hexagonal Mg2Cu3Si (P63/mmc), (10-11) surface plane, half a plane of MgCu termination above Si and, on the other side, half a plane of MgCu termination above Mg / r2SCAN meta-GGA / average surface energy of the two slab faces 1.51 J/m2 / average isotropic surface stress (positive = tensile) 1.2 N/m
cubic VPd3 (Pm-3m), (1 1 0) surface plane, VPd termination above 2 Pd and, on the other side, 2 Pd termination above VPd / r2SCAN meta-GGA / average surface energy of the two slab faces 1.89 J/m2 / average isotropic surface stress (positive = tensile) 1.4 N/m
Cu2MgSiTeSe3 (Cm), (11-1) surface, ending in half a plane of Mg over Se / r2SCAN meta-GGA / average surface energy of the two slab faces 0.45 J/m2 / average isotropic surface stress (positive = tensile) 0.1 N/m
orthorhombic Ir3B2 (Imma), (0 1 1) surface plane, Ir termination above IrB and, on the other side, IrB termination above Ir / r2SCAN meta-GGA / average surface energy of the two slab faces 2.76 J/m2 / average isotropic surface stress (positive = tensile) 3.7 N/m
cubic HfB12 (Fm-3m), (1 1 1) surface plane, 6 B termination above 3 B and, on the other side, 3 B termination above Hf / r2SCAN meta-GGA / average surface energy of the two slab faces 2.97 J/m2 / average isotropic surface stress (positive = tensile) 1.8 N/m
orthorhombic Mn2CoIn (Imm2), (0 1 1) surface plane, half a plane of Mn termination above Mn and Co and, on the other side, half a plane of Mn termination above In / r2SCAN meta-GGA / average surface energy of the two slab faces 1.48 J/m2 / average isotropic surface stress (positive = tensile) 1.8 N/m
orthorhombic Ca2Pd2Ge (Fdd2), (1 1 1) surface plane, CaPd termination above Ca and, on the other side, Ca termination above Ge / r2SCAN meta-GGA / average surface energy of the two slab faces 0.94 J/m2 / average isotropic surface stress (positive = tensile) 1.3 N/m
Ba2TeSe5 (Cm), (11-1) surface, ending in half a plane of Se over Te and, on the other side, ending in half a plane of Se over Ba2Se2 / r²SCAN+rVV10 / average surface energy of the two slab faces 0.55 J/m2 / average isotropic surface stress (positive = tensile) 0.4 N/m
monoclinic AgZn2GaSe4 (Pm), (1 0 0) surface plane, half a plane of Ag termination above Se and, on the other side, half a plane of Ag termination above Zn / r2SCAN meta-GGA / average surface energy of the two slab faces 0.36 J/m2 / average isotropic surface stress (positive = tensile) 0.5 N/m
rhombohedral CdGa4P4S (R3m), (10-14) surface plane, half a plane of Ga termination above S and, on the other side, half a plane of Ga termination above GaP / r2SCAN meta-GGA / average surface energy of the two slab faces 1.03 J/m2 / average isotropic surface stress (positive = tensile) 0.9 N/m
monoclinic ordered AgGaTe0.5Se1.5 (C2), (0 0 1) surface plane, Ag termination above Te and, on the other side, Se termination above Ga / r²SCAN+rVV10 / average surface energy of the two slab faces 0.45 J/m2 / average isotropic surface stress (positive = tensile) 0.3 N/m
CaCu2Ge2 (I4/mmm), (101) surface, ending in Ca over Cu and, on the other side, ending in Cu over Ge / r2SCAN meta-GGA / average surface energy of the two slab faces 1.18 J/m2 / average isotropic surface stress (positive = tensile) 0.4 N/m
orthorhombic Hf2TiIr2In3 (Amm2), (0 1 0) surface plane, TiIn termination above In and, on the other side, In termination above Ir / r2SCAN meta-GGA / average surface energy of the two slab faces 1.52 J/m2 / average isotropic surface stress (positive = tensile) 1.1 N/m
rhombohedral Ba4SrCa8 (R-3m), (10-11) surface plane, Ca termination above Sr and, on the other side, Ba termination above Ca, Ca, Ba, Ca, Ca, Ba, Ca and Ca / r2SCAN meta-GGA / average surface energy of the two slab faces 0.48 J/m2 / average isotropic surface stress (positive = tensile) 0.2 N/m
LaScPt2Si2 (P-3m1), (0001) surface, ending in PtSi over Sc and, on the other side, ending in La over PtSi / r2SCAN meta-GGA / average surface energy of the two slab faces 1.52 J/m2 / average isotropic surface stress (positive = tensile) 1.2 N/m
orthorhombic Ca2PdAuAl4 (Amm2), (1 0 0) surface plane, half a plane of Al termination above Al and CaPd and, on the other side, half a plane of Al termination above CaAu / r2SCAN meta-GGA / average surface energy of the two slab faces 1.31 J/m2 / average isotropic surface stress (positive = tensile) 0.4 N/m
orthorhombic La2CuSbS5 (Ima2), (1 0 0) surface plane, half a plane of S termination above LaCu and, on the other side, half a plane of S termination above LaSbS / r2SCAN meta-GGA / average surface energy of the two slab faces 0.70 J/m2 / average isotropic surface stress (positive = tensile) 0.0 N/m
AuSn4 (I41/a), (001) surface, ending in 2 Sn over 2 Sn and, on the other side, ending in Au over 2 Sn / r2SCAN meta-GGA / average surface energy of the two slab faces 0.32 J/m2 / average isotropic surface stress (positive = tensile) 0.0 N/m
tetragonal Sm2BiO2 (I4/mmm), (0 0 1) surface plane, Sm termination above 2 O and, on the other side, Bi termination above Sm / r2SCAN meta-GGA / average surface energy of the two slab faces 1.29 J/m2 / average isotropic surface stress (positive = tensile) -0.4 N/m
monoclinic ordered HgGeAs0.5P1.5 (C2), (0 0 1) surface plane, As termination above Hg and, on the other side, Hg termination above P / r2SCAN meta-GGA / average surface energy of the two slab faces 0.64 J/m2 / average isotropic surface stress (positive = tensile) 1.5 N/m
tetragonal ordered ZnSn0.5Ge0.5P2 (I-4), (1 0 1) surface plane, Zn termination above P and, on the other side, P termination above Zn, P and Ge / r2SCAN meta-GGA / average surface energy of the two slab faces 1.08 J/m2 / average isotropic surface stress (positive = tensile) 1.2 N/m
tetragonal Sc3MgRh2 (P4/mmm), (1 0 1) surface plane, ScMg termination above Sc and, on the other side, Sc termination above Rh / r2SCAN meta-GGA / average surface energy of the two slab faces 1.66 J/m2 / average isotropic surface stress (positive = tensile) 0.7 N/m
Ba2LaCu2CoO7 (Pmmm), (001) surface, ending in Cu over 2 O and, on the other side, ending in Ba over O / r2SCAN meta-GGA / average surface energy of the two slab faces 1.00 J/m2 / average isotropic surface stress (positive = tensile) 1.2 N/m
monoclinic HgGeSe (P21/m), (0 0 1) surface plane, Hg termination above Hg and, on the other side, GeSe termination above GeSe / r²SCAN+rVV10 / average surface energy of the two slab faces 0.33 J/m2 / average isotropic surface stress (positive = tensile) -0.1 N/m